Within PET-MAD-S 1.6 (machine-learned potential), AsBa2GePt6 (R-3m) is found to have a formation energy per atom of -0.75 eV per atom.

Within DFT (LDA), As3BrHg2 (C2/c) (remark: doubtful: it includes the strain energy of another functional's geometry) is found to have a formation energy per atom of -0.19 eV per atom.

Cs2PbBrI3 (Immm) was studied in DFT-PBEsol, where its formation energy per atom equals -1.40 eV per atom.

Within vdW-DF-cx, Hg2CuTi-type CoGeMn2 (remark: doubtful: it includes the strain energy of another functional's geometry) is found to have a formation energy per atom of -0.13 eV per atom.

Within DFT-HSE06, TiTaW (P3m1) (remark: doubtful: it includes the strain energy of another functional's geometry) is found to have a formation energy per atom of -0.02 eV per atom.

Within DFT (LDA), RuRh2Pt (P4mm) (remark: doubtful: it includes the strain energy of another functional's geometry) is found to have a formation energy per atom of 0.02 eV per atom.

Within rVV10, a two-dimensional (2D) nanosheet of Hf3S8Te2Zr2 (Cm) (layer count 1) is found to have a formation energy per atom of -1.42 eV per atom.

MoSi2 (Pnma) was studied in BLYP (remark: doubtful: it includes the strain energy of another functional's geometry), where its formation energy per atom equals -0.16 eV per atom. As measured, MoSi2 (I4/mmm) has a formation enthalpy of -131.4 kJ/mol (298 K).

Within r2SCAN+SOC, SbSnTe3 (P2_1/m) (remark: doubtful: it includes the strain energy of another functional's geometry) is found to have a formation energy per atom of -0.16 eV per atom.

Within DFT-r2SCAN, As4Cu3MnSr2 (P-4m2) (remark: not the ground state) is found to have a formation energy per atom of -0.67 eV per atom.

Within DFT-PBEsol, Rb4SSe (P4/mmm) is found to have a formation energy per atom of -1.05 eV per atom.

Within OFR2, Ca4MgNbO6 (C2/m) (remark: doubtful: it includes the strain energy of another functional's geometry) is found to have a formation energy per atom of -2.61 eV per atom.

S4SbSc4 (C2/m) was studied in PET-OMat-S (machine-learned potential), where its formation energy per atom equals -1.67 eV per atom.

Ge4Pd3PtZr4 (Pm) was studied in DFT-PBEsol, where its formation energy per atom equals -1.01 eV per atom.

Within vdW-DF2, AgAlCdTe3 (Cm) (remark: doubtful: it includes the strain energy of another functional's geometry) is found to have a formation energy per atom of -0.39 eV per atom.

As2BiP3Y6 (C2) was studied in DFT-PBEsol, where its formation energy per atom equals -1.49 eV per atom.

Bi3O12Ra2Sb (C2) was studied in DFT-r2SCAN, where its formation energy per atom equals -1.65 eV per atom.

Li4Ga4S4Te3Se (P1) was studied in r2SCAN+SOC (remark: doubtful: it includes the strain energy of another functional's geometry), where its formation energy per atom equals -0.99 eV per atom.

Bi4Br2Ca4ClIO8 (P1) was studied in TM (remark: doubtful: it includes the strain energy of another functional's geometry), where its formation energy per atom equals -2.07 eV per atom.

Zn4SeTe2S (Cm) was studied in DFT-PBEsol, where its formation energy per atom equals -0.52 eV per atom.

Co3PdTi4 (R-3m) was studied in MACE-MPA-0 (machine-learned potential), where its formation energy per atom equals -0.38 eV per atom.

Within MACE-MPA-0 (machine-learned potential), Mn5Te4 (I4/m) is found to have a formation energy per atom of -0.12 eV per atom.

Within DFT-PBEsol, W2B3 (Imm2) is found to have a formation energy per atom of -0.35 eV per atom.

C3Si2Ta (Cmc2_1) was studied in vdW-DF3-opt1 (remark: doubtful: it includes the strain energy of another functional's geometry), where its formation energy per atom equals -0.01 eV per atom.

Within r2SCAN+SOC, Al2CY6 (Fm-3m) (remark: doubtful: it includes the strain energy of another functional's geometry) is found to have a formation energy per atom of -0.42 eV per atom.

S3SeZn4 (Cm) was studied in DFT-PBEsol, where its formation energy per atom equals -0.77 eV per atom.

Within DFT (LDA), AlGa2P2Sb (Cm) (remark: doubtful: it includes the strain energy of another functional's geometry) is found to have a formation energy per atom of -0.32 eV per atom.

AsMn2Sb (P-6m2) was studied in DFT-r2SCAN, where its formation energy per atom equals -0.32 eV per atom.

Al5Co6Ga (Cmmm) was studied in DFT (LDA) (remark: doubtful: it includes the strain energy of another functional's geometry), where its formation energy per atom equals -0.64 eV per atom.

Within MACE-MPA-0+D3(BJ) (machine-learned potential), HfS6Se2Zr3 (P2/m) is found to have a formation energy per atom of -1.57 eV per atom.

O8TaTiZr2 (C222) was studied in DFT-PBEsol, where its formation energy per atom equals -3.21 eV per atom.

BiIn2Ti5 (I4/mmm) was studied in DFT-PBEsol, where its formation energy per atom equals -0.20 eV per atom.